Simulation summary

an individual N atom on an uncovered InP(110) substrate was studied in r²SCAN+rVV10, where its distance to the nearest P atom (at the easiest hop's saddle) equals 1.67 Å, its height above the clean surface's outermost atom (at the easiest hop's saddle) equals 0.39 Å, its Bader charge (at the easiest hop's saddle) equals -1.59 e and its magnitude of its Hirshfeld spin moment (at the easiest hop's saddle) equals 0.24 μB.